pristine Ru(0001), reaction RuCp2 → C10H9Ru* + H* (by C-H scission; RuCp2 = bis(cyclopentadienyl)ruthenium) at a full inhibitor layer of butylphosphonic acid (bound by BuPO3H2 → PC4H10O3* + ½ H2; 5.7 per nm²), less one molecule per cell,, slab cell with a surface area of 1.57 nm² / r²SCAN+rVV10 (remark: an unconfirmed saddle; the reference layer relaxed to a lower form) / Bader charge of the reacting C atom at the transition state: -0.29 e / Bader charge of the reacting H atom at the transition state: 0.01 e